| compound | space group | system | theory | remark | result | measured |
|---|---|---|---|---|---|---|
| tetragonal ordered Cs0.25Rb0.75H | I4/mmm | - | r²SCAN+rVV10 | - | 5p orbital population per Cs atom (occupied states) 6.0; occupied Cs 5p band centre relative to the VBM -8.16 eV; 4p orbital population per Rb atom (occupied states) 6.0; occupied Rb 4p band centre relative to the VBM -10.81 eV; 1s orbital population per H atom (occupied states) 1.6; occupied H 1s band centre relative to the VBM -0.66 eV | - |
| tetragonal Sr2ScPt4Sn3 | P-4m2 | - | DFT (r2SCAN) | - | CIE L* 74; colour parameter a* -4; b* value 4; CIELAB chroma C* 6 | - |
| monoclinic GdScBr6 | C2 | - | r²SCAN+rVV10 | - | average partial charge on gadolinium by Bader partitioning 2.00 e; average partial charge on scandium by Bader partitioning 1.92 e; average partial charge on bromine by Bader partitioning -0.65 e | - |
| orthorhombic MgCu5Au6 | Immm | - | DFT (r2SCAN) | - | elastic stiffness constant C44 69.2 GPa; elastic stiffness constant C55 13.6 GPa; elastic stiffness constant C66 68.4 GPa | - |
| triclinic MgCo5(P2O7)4 | P-1 | - | r²SCAN+U | - | net spin moment 0.00 Bohr magnetons per atom | - |
| monoclinic K2GeTe4 | P21/c | - | hybrid DFT (HSE06) | - | calculated bandgap 1.71 eV | - |
| cubic Cs4Ca3InBr12 | Im-3m | - | r²SCAN+rVV10 | - | formation energy from the elements -2.01 eV atom⁻¹ | - |
| rhombohedral BaMg3(CO3)4 | R32 | - | DFT (r2SCAN) | - | modulus of elasticity in shear 41.6 GPa; elastic modulus 109 GPa; transverse contraction ratio 0.31; calculated density 3.43 g/cm³; bulk modulus 92.9 GPa; universal anisotropy 0.97 | - |
| Rb2AgSc3F12 | R-3m | - | r²SCAN shifted to the HSE06 gap | - | photon energy hν at the 1 per micron onset of direct absorption 6.25 eV; calculated optical absorption onset relative to Eg 0.72 eV; photon energy hν at the 10 per micron onset of direct absorption 8.49 eV; α at 589 nm (direct transitions only) 0.00 per μm; ideal solar cell efficiency η (thickness L = 0.5 μm, direct absorption) 0.0 % | - |
| tetragonal Ca2Pd4Sn3As | P-4m2 | - | DFT (r2SCAN) | - | formation energy from the elements -0.68 eV atom⁻¹ | - |
| monoclinic KCuCoBr5 | C2/c | - | r²SCAN+U+rVV10 shifted to the HSE06 gap | - | long-wavelength limit of the optical refractive index n∞ 2.07; optical dielectric constant 4.29; real part of the complex refractive index at 589 nm 1.62; Δn(λ → ∞) 0.462; Δn(589 nm) 0.528; photon energy hν at the 1 per micron onset of direct absorption 1.95 eV | - |
| normal spinel MnGa2O4 | - | - | hybrid DFT (HSE06) | - | size of the largest magnetic moment inside any manganese atomic sphere 4.06 μB | ordered moment = 3.6 μB (cubic, for Mn, 4.2 K) |
| SrCuZn2F8 | Cmmm | - | hybrid DFT (HSE06) | - | calculated bandgap 4.43 eV | - |
| hexagonal Hf2NiAsP | P63/mmc | - | DFT (r2SCAN) | - | modulus of elasticity in shear 80.8 GPa; elastic modulus 208 GPa; transverse contraction ratio 0.29; calculated density 10.6 g/cm³; bulk modulus 160 GPa; universal anisotropy 0.26 | - |
| Ag2InBi2 | P21/m | - | r²SCAN+rVV10 | - | mean Bader atomic volume of silver 20.5 Å3; mean Bader atomic volume of indium 22.6 Å3; mean Bader atomic volume of bismuth 30.5 Å3 | - |
| InAsO3 | Pnma | - | DFT (r2SCAN) | - | effective electron mass in the c direction 0.75 m₀; electron effective mass me* along the a direction 0.91 m₀; effective electron mass in the b direction 1.0 m₀ | - |
| orthorhombic Ti6Pd5Au | Immm | - | DFT (r2SCAN) | metallic, and in good metals electrons carry most of the heat | Pugh's ratio B/G 2.53; longitudinal wave velocity 5.26 km/s; shear wave velocity 2.68 km/s; average elastic wave velocity vm 3.00 km/s; Debye temperature θD 357 K; minimal lattice thermal conductivity (k_min) 0.94 W m-1 K-1 | - |
| monoclinic LiAc2RuO6 | P21/c | ruthenium-99 Mössbauer spectra | DFT (r2SCAN) | - | Ru Mössbauer shift δ (w.r.t. Ru metal) 0.11 mm/s | - |
| tetragonal Cs2SrEuSb2 | P-4m2 | - | r²SCAN+rVV10 | - | m*_DOS (electrons) 0.47 m₀; effective DOS Nc (T = 300 K) 8e+18 cm⁻³; energy offset of the next same-spin conduction band 0.01 eV; spacing between the uppermost valence band and the next one of like spin 0.00 eV | - |
| orthorhombic Sc4GaS2 | Cmcm | - | DFT (r2SCAN) | - | principal component of the electric field gradient at the gallium site 2.91 ×10²¹ V/m²; EFG asymmetry parameter η at the Ga site 0.75; magnitude of the Ga quadrupole coupling constant 12.0 MHz; highest NQR transition frequency for Ga 6.55 MHz; principal component of the electric field gradient at the sulfur site -0.93 ×10²¹ V/m²; EFG asymmetry parameter η at the S site 0.49 | - |
| monoclinic Ba2Sn4Bi5 | C2/m | - | r²SCAN+rVV10 | - | imaginary part of the dielectric constant due to interband transitions at 0.5 eV 87; imaginary part of the dielectric constant due to interband transitions at 0.75 eV 64; imaginary part of the dielectric constant due to interband transitions at 1 eV 49; imaginary part of the dielectric constant due to interband transitions at 1.25 eV 36; imaginary part of the dielectric constant due to interband transitions at 1.5 eV 29; imaginary part of the dielectric constant due to interband transitions at 2 eV 21 | - |
| monoclinic La2Zr3Sn4 | P21/c | - | DFT (r2SCAN) | - | electronic DOS at the Fermi energy 0.68 per eV per atom | - |
| TiTaTe4 | P-3m1 | - | r²SCAN+rVV10 | - | formation energy from the elements -0.61 eV atom⁻¹ | - |
| Cs2AuF6 | C2/m | - | DFT (r2SCAN) | - | net spin moment 0.00 Bohr magnetons per atom | - |